Simulation summary

HLE17 gives a substitutional Pb impurity at the Tl site (Pb_Tl) (site 2 of 2) in SrTl2SnCl6 (R3) (1-in-8 replacement) a net spin moment of the cell of 1.005 μB and a largest spin moment on one atom of 0.293 μB.